Computed values

- CrRe3B2 (Fmm2): r²SCAN volume per atom 11.0 Å³ per atom
- Ba2HfS4 (I4/mmm): r2SCAN+rVV10 volume per atom 27.2 Å³ per atom
- Cr5CoB4 (P4/m): GGA-PBE calculated density 6.80 g/cm³, energy relative to the most stable decomposition products 14 meV/atom, cohesive energy Ec 5.49 eV per atom, density of states at the Fermi energy 0.81 per eV per atom
- uranium pentoxide (U2O5) (R3m): r²SCAN maximum magnetic moment on an individual atom 0.89 μB, volume magnetization μ0M 0.27 T, lowest energy among non-FM spin configurations, referenced to FM 5 meV per magnetic atom
- LiCuTe (P63mc): r2SCAN+rVV10 calculated density 5.92 g/cm³, cohesive energy Ec 3.34 eV per atom
- HfBe12 (I4/mmm): r2SCAN+rVV10 formation enthalpy -0.17 eV per atom
- SrTiGeO5 (C2/c): GGA-PBE formation enthalpy -2.60 eV per atom
- TlMoCl6 (R-3): r2SCAN+U+rVV10 calculated minimum direct band gap 1.31 eV
- RbH2I2 (P-4m2): HSE calculated bandgap 2.26 eV
- U2AsP (R-3m): r²SCAN formation enthalpy -1.27 eV per atom
- AcPuSn (I4/mmm): GGA-PBE total magnetic moment per atom 2.10 μ_B/atom
- K2PdC2 (P63/mmc): r²SCAN compression modulus 38 GPa
- ZnPt3O6 (Cmmm): r²SCAN volume per atom 11.2 Å³ per atom
- TlCuHg2Te4 (I-42m): r²SCAN calculated density 7.33 g/cm³, energy relative to the most stable decomposition products 12 meV/atom, cohesive energy Ec 2.18 eV per atom, density of states at the Fermi energy 0.027 per eV per atom
- ZnMn4Fe2O7 (C2/m): r2SCAN+U formation enthalpy -1.76 eV per atom
- thallium cobalt trichloride (TlCoCl3) (Pnma): r2SCAN+U volume per atom 23.5 Å³ per atom
- YMgCoH6 (F-43m): r²SCAN formation enthalpy -0.39 eV per atom
- Sr2BeN2 (I4/mmm): r²SCAN calculated density 4.09 g/cm³, energy relative to the most stable decomposition products -32 meV/atom, cohesive energy Ec 4.38 eV per atom
- Na2WCl6 (P-31c): r2SCAN+rVV10 calculated density 3.34 g/cm³, energy relative to the most stable decomposition products 31 meV/atom, cohesive energy Ec 3.60 eV per atom
- BeAlBC2 (P2/m): r²SCAN formation enthalpy -0.06 eV per atom
- La2Pt2Sb (P4/mbm): r²SCAN modulus of volume elasticity 92 GPa, modulus of rigidity 26 GPa, Young modulus 71 GPa
- NaCuO (I4/mmm): HSE calculated bandgap 2.69 eV
- AgSiAsS4 (P21): r²SCAN formation enthalpy -0.41 eV per atom
- FeCo3 (Immm): r²SCAN volume per atom 11.2 Å³ per atom